AlSe$_{2}$ in P1 / HSEsol / calculated direct band gap 2.135 eV
Mo$_{4}$Co$_{3}$Pt$_{3}$ in P3m1 / r²SCAN / total magnetic moment per atom 0.51 μB/atom
Rb$_{2}$CaF$_{2}$I$_{2}$ in I4/mmm / PET-MAD-S 1.6 (machine-learned potential) / bulk modulus B 20 GPa
Fe4IrGa5 in P4/mmm / SevenNet-l3i5 (machine-learned potential) / G$_{Hill}$ 47.28 GPa / isotropic Young's modulus in the Voigt–Reuss–Hill (VRH) scheme 125.6 GPa / elastic stiffness c11 146.6 GPa / elastic stiffness c12 98.88 GPa / elastic stiffness c13 111.5 GPa / elastic stiffness c33 171.0 GPa
ScVTa$_{2}$O$_{8}$ in P2 / r²SCAN / cell volume per atom 11.4 Å³ per atom
RbIn$_{3}$I$_{4}$ in Cmmm / r²SCAN / ΔE$_{f}$ -0.92 eV per atom
Ca2VO4 in I-42d, no spin / r²SCAN / cell volume per atom 14.8 Å³ per atom
Mg4HgPbSe4Te2 in Cm, +3% biaxial strain in the (010) plane, other dimensions held / LDA / conduction-band effective mass 0.21 m_0